The reaction Y-O-H* + Ti(OMe)4 → Y-O-Ti(OMe)3* + MeOH (next cycle's ligand exchange; following O-H* + YCp3 → O-Y(C5H5)2* + CpH and then O-Y(C5H5)2* + H2O → O-Y(C5H5)(OH)* + CpH and then O-Y(C5H5)(OH)* + H2O → O-Y(OH)2* + CpH; the grafted Y is bonded to three O and one OH of the surface) on (101)-oriented alpha-cristobalite SiO2 with a silanol number of 4.9 OH/nm2 (all single silanols) (simulation cell of area 1.63 nm²) was studied in r²SCAN+rVV10 (remark: a surface group had already gained or lost an atom, unlike in the equation; the reference surface relaxed to a lower form; the starting fragment isn't quite the equation's), where its new Ti-O bond length in the product equals 1.74 Å.